First-principles data

hafnon (hafnium silicate), substitutional Sb impurity at the Hf site, charge 0, spin 1/2, about D2d symmetry, nucleus: O with 1 Si at 1.62 Å, 1 Hf at 2.11 Å and 1 Sb at 2.31 Å, 2.31 Å from the atom with the most spin, mean of 4 alike; r2SCAN on HSE06 geometries (remark: this charge is never the stable one); quadrupolar coupling constant χ of oxygen-17: 3.05 MHz; Voronoi spin population of the atom: 0.054 electrons
adsorbate-free W(110), O atom (in C4H10AlO; bonded to C and Al, and to W of the surface) of the adsorbed product of the step AlMe2(OiPr) → AlMe(OiPr)* + Me*, surface coverage 0.88 nm⁻²; RPBE ΔSCF on r2SCAN+rVV10 geometries (remark: not checked against measurements; the product may have lower forms); core-level O 1s binding-energy shift (relative to O bonded to C and Al in gaseous AlMe2(OiPr), after adding the adsorbate-free surface's work function): -0.36 eV
bare Ru(0001), band of the C-C stretch of CH bonded to two C and two Ru (mixed with the Ru-C stretch of C bonded to two C and four Ru; bend of CH bonded to two C and two Ru; the lower in wavenumber of 2 such; one mode per cell) at the reacting site after the step RuCp2 → C10H9Ru* + H* (RuCp2 dissociates at a C-H bond of a ring), 1.0 nm² cell; r2SCAN+rVV10 (remark: the product may have lower forms); mean bond distance of the stretching bonds: 1.499 Å; Cartesian spring constant between the bonded atoms along the internuclear axis: 15.5 eV/Å²; relative contribution of the named vibration to the band: 34 %
fluorine diffusion along the (001) Σ5 twist boundary in fcc Ir; DFT (PBEsol) (remark: the same calculation in r2SCAN missed its lab check); substitutional fluorine energy relative to the most stable fluorine state there: 0.00 eV; energy of the F_Ir–v_Ir pair above the most favourable F configuration there: 0.54 eV; energy difference between interstitial F and the most stable state of F there: 1.16 eV